compound, case, method, remark, energy change on adsorption of the intact molecule (negative if bound) [eV]
"hydroxylated monoclinic ZrO2(-111), with 4.5 bridging OH per nm²", "tricarbonyl(trimethylenemethane)ruthenium adsorbed on a full inhibitor layer of butanethiol (bound by BuSH + OH* → C4H9S* + H2O; 3.0 per nm²), 1.33 nm² cell", HSE06-D3(BJ)//r2SCAN+rVV10, not checked against measurements; includes a rearrangement of the surface, -0.90
a-Al₂O₃ (7.2 OH/nm²), "MoCl5 adsorbed on a full inhibitor layer of benzenethiol (bound by PhSH + OH* → C6H5S* + H2O; 2.7 per nm²), less one molecule per cell,, lateral cell area: 1.11 nm²", HSE06-D3(BJ)//r2SCAN+rVV10, not checked against measurements; one patch of a glass that a learned potential made; the slab has a lower form, -1.86
"amorphous HfO2 with 6.7 OH per nm², carrying the product of Ru(tmm)(CO)3 → Ru(tmm)(CO)2* + CO", "H2 adsorbed, lateral cell area: 1.19 nm²", rev-vdW-DF2//r2SCAN+rVV10, not checked against measurements; one patch of a glass that a learned potential made, -0.12
a-SiO₂ (4.1 OH/nm²), "RuO4 adsorbed on a full inhibitor layer of butyl(dimethylamino)dimethylsilane (bound by SiMe2(nBu)(NMe2) + H* → SiC6H15* + C2H7N; 2.1 per nm²), lateral cell area: 1.45 nm²", optB88-vdW//r2SCAN+rVV10, not checked against measurements; one patch of a glass that a learned potential made; the slab has a lower form, -0.68